Computed values

[rev-vdW-DF2] clean monoclinic HfO2(001), ordered monolayer of the carboxylic acid C19H38O2 (R-COOH → RCOO* + H*, R = octadecyl, H* on a surface anion), packing density 2.53 molecules/nm², 2 per supercell (remark: this kind of calculation missed its lab check; such changes were mostly too negative; includes a rearrangement of the surface): change in work function on coating (the step in the vacuum level, with no band bending) = -1.57 eV
[BEEF-vdW on rev-vdW-DF2 geometries] bare Mo(110) surface, ordered monolayer of the carboxylic acid C3H6O2 (R-COOH → RCOO* + ½ H2, R = ethyl), packing density 4.77 molecules/nm², 1 per supercell (remark: this kind of calculation missed its lab check; such changes were mostly too negative; a carboxylate has bent over, and binds through its carbon too): change in work function on coating = -0.74 eV
[rev-vdW-DF2] bare Cu(111) surface, ordered monolayer of the alkyne C20H38 (R-C≡CH → RCC* + ½ H2, R = octadecyl), packing density 4.55 molecules/nm², 1 per supercell (remark: this kind of calculation missed its lab check; such changes were mostly too negative): change in work function on coating = -1.88 eV